Task: estimate the GGA-PBEsol result for CoPdZn6 (space group P4/mmm).
Answer: density of states within about 0.4 eV of the Fermi level 0.511 states/eV per atom

Q: What does LDA (VWN) give for Ir substituting for Rh (site 1 of 5) in Rh12CoNi3 (space group P4/mmm) (8.33% Ir)?
A: The density of states within about 0.4 eV of the Fermi level is 1.544 states/eV per atom, the spin polarisation near the Fermi level is 0.30 % and the largest spin moment on one atom is 1.468 μB.

Q: What does r²SCAN+rVV10 give for Co replacing Pd (site 2 of 4) in tetragonal AgPd9Sn2 (space group P4/mmm) (1/18 substitution)?
A: The density of states within about 0.4 eV of the Fermi level is 0.664 states/eV per atom, the spin polarisation near the Fermi level is -6.24 %, the net spin moment of the cell is 2.141 μB and the largest spin moment on one atom is 1.984 μB.

Task: estimate the HISS result for tetragonal FeIr6Pt (space group P4/mmm).
Answer: density of states within about 0.4 eV of the Fermi level 0.585 states/eV per atom, spin polarisation near the Fermi level 2.67 % and largest spin moment on one atom 3.717 μB